Calculated properties

## orthorhombic perovskite VCaO3
r2SCAN+U with the gap of HSE06, with independent particles results
imaginary refractive index k of the film at 193 nm: 1.23
index of refraction of the film at 193 nm: 1.97

## orthorhombic Ga9Pd2Dy3 (space group Immm)
r2SCAN, with independent particles results
imaginary refractive index k of the film at 193 nm: 2.37
index of refraction of the film at 193 nm: 1.24

## Ti4O (space group Pmmm)
r2SCAN, with independent particles results
imaginary refractive index k of the film at 193 nm: 1.77
index of refraction of the film at 193 nm: 0.86

## tetragonal Hf2Mg (space group I4/mmm)
r2SCAN, with independent particles results
imaginary refractive index k of the film at 193 nm: 2.26
index of refraction of the film at 193 nm: 1.16
thickness for OD 3 at 193 nm: 49 nm

## cubic Ga3RuGd (space group Pm-3m)
r2SCAN+rVV10, with independent particles results
imaginary refractive index k of the film at 193 nm: 2.36
index of refraction of the film at 193 nm: 1.52

## rhombohedral MgSc2O (space group R-3m)
r2SCAN+rVV10, with independent particles results
imaginary refractive index k of the film at 193 nm: 1.39
index of refraction of the film at 193 nm: 0.68
thickness for OD 3 at 193 nm: 83 nm

## orthorhombic AlCo2La2C (space group Immm)
r2SCAN, with independent particles results
imaginary refractive index k of the film at 193 nm: 1.81
index of refraction of the film at 193 nm: 1.42
thickness for OD 3 at 193 nm: 61 nm

## orthorhombic In9Cd2Na3 (space group Immm)
r2SCAN+rVV10, with independent particles results
imaginary refractive index k of the film at 193 nm: 1.65
index of refraction of the film at 193 nm: 0.30
thickness for OD 3 at 193 nm: 73 nm

## Ti3Mn2In (space group P4/mmm)
r2SCAN, with independent particles results
imaginary refractive index k of the film at 193 nm: 2.32
index of refraction of the film at 193 nm: 1.12
thickness for OD 3 at 193 nm: 48 nm

## cubic BiSn2Ga (space group Fm-3m)
r2SCAN+rVV10, with independent particles results
imaginary refractive index k of the film at 193 nm: 2.06
index of refraction of the film at 193 nm: 0.32

## orthorhombic RhV (space group Cmmm)
r2SCAN, with independent particles results
imaginary refractive index k of the film at 193 nm: 2.62
index of refraction of the film at 193 nm: 0.89
thickness for OD 3 at 193 nm: 43 nm

## GdZnGa3 (space group Pm-3m)
r2SCAN+rVV10, with independent particles results
imaginary refractive index k of the film at 193 nm: 2.32
index of refraction of the film at 193 nm: 0.76

## Zn(IO3)2 (space group P21)
r2SCAN+U with the gap of HSE06, with independent particles results
imaginary refractive index k of the film at 193 nm: 0.99
index of refraction of the film at 193 nm: 2.39

## antiperovskite SnBa3O (space group Pm-3m)
r2SCAN+rVV10, with independent particles results
imaginary refractive index k of the film at 193 nm: 1.13
index of refraction of the film at 193 nm: 0.89

## tetragonal BiIn2Ca (space group P4/nmm)
r2SCAN+rVV10, with independent particles results
imaginary refractive index k of the film at 193 nm: 1.84
index of refraction of the film at 193 nm: 0.70

## tetragonal AlFe4 (space group I4/m)
r2SCAN, with independent particles results
imaginary refractive index k of the film at 193 nm: 1.37
index of refraction of the film at 193 nm: 1.74
thickness for OD 3 at 193 nm: 78 nm